Simulation summary

Task: estimate the rVV10 result for monoclinic Al3CuHf2NiPdZr [No. 6] (remark: doubtful: it includes the strain energy of another functional's geometry).
Answer: alloy formation enthalpy from the P-6 parent compounds Zr3PdNiCuAl3 and Hf3PdNiCuAl3 -0.637 meV/atom